First-principles data

With DD-r2SCANH, we obtain for orthorhombic MgLuAlO4 (space group Imma, orthorhombic) a calculated lowest direct bandgap of 6.628 eV.

Experiment gives BaSnS2 (monoclinic, P21/c) a band gap of 2.4 eV. With GLLB-SC, we obtain for monoclinic BaSnS2 (space group Pm, monoclinic) a calculated lowest direct bandgap of 1.644 eV.

With HSE06, we obtain for orthorhombic In3BP4 (space group Amm2, orthorhombic) (at the lattice parameters of Ga3BP4) a calculated lowest direct bandgap of 0.811 eV.

Calculations on Ag2HgSnSTe3 (space group Cm) with HSE06 yield a calculated lowest direct bandgap of 0.429 eV.